[r²SCAN] Ca2TiPt4Ga3 [P-4m2]: (ρλ)_max (worst transport axis) = 72.6 ×10⁻¹⁶ Ω m²
[r²SCAN] orthorhombic Ru2Rh [Cmcm, no. 63]: (ρλ)_max (worst transport axis) = 13.1 ×10⁻¹⁶ Ω m²
[r²SCAN] rhombohedral Y3ZrNi8 [R3m, no. 160]: (ρλ)_max (worst transport axis) = 23.9 ×10⁻¹⁶ Ω m²
[r²SCAN] tetragonal Ti4CoRh3 [P4/mmm, no. 123]: (ρλ)_max (worst transport axis) = 18.3 ×10⁻¹⁶ Ω m², current spin polarization = 7 %
[r²SCAN] CaRhSi [P21/c]: (ρλ)_max (worst transport axis) = 58.4 ×10⁻¹⁶ Ω m²
[r²SCAN] tetragonal NaSn5 [P-42_1m, no. 113]: (ρλ)_max (worst transport axis) = 546 ×10⁻¹⁶ Ω m²
[r²SCAN] tetragonal Ca2Rh4ZnGe3 [P-4m2, no. 115]: (ρλ)_max (worst transport axis) = 25.5 ×10⁻¹⁶ Ω m²
[r²SCAN] Ti4Pd3Cu4 [Immm]: (ρλ)_max (worst transport axis) = 117 ×10⁻¹⁶ Ω m²
[r²SCAN] orthorhombic HfCu6Zn5 [Cmmm, no. 65]: (ρλ)_max (worst transport axis) = 26.3 ×10⁻¹⁶ Ω m²
[r²SCAN] Pt2CuAg [R-3m]: (ρλ)_max (worst transport axis) = 16.0 ×10⁻¹⁶ Ω m²
[r²SCAN] orthorhombic HfRhSi2 [Pnma, no. 62]: (ρλ)_max (worst transport axis) = 43.3 ×10⁻¹⁶ Ω m²
[r²SCAN] monoclinic Ca4Pd4Ga3 [C2/c, no. 15]: (ρλ)_max (worst transport axis) = 31.8 ×10⁻¹⁶ Ω m²
[r²SCAN] triclinic LaAg2ZnF8 [P-1, no. 2]: (ρλ)_max (worst transport axis) = 319 ×10⁻¹⁶ Ω m², current spin polarization = -100 %
[r²SCAN+rVV10] monoclinic Rb3K2BaBr6 [C2/m, no. 12]: (ρλ)_max (worst transport axis) = 121 ×10⁻¹⁶ Ω m²
[r²SCAN] HfPdPtZn [I-4m2]: (ρλ)_max (worst transport axis) = 120 ×10⁻¹⁶ Ω m²
[r²SCAN] Ca2Ni5Sb3 [Cmc21]: (ρλ)_max (worst transport axis) = 68.0 ×10⁻¹⁶ Ω m²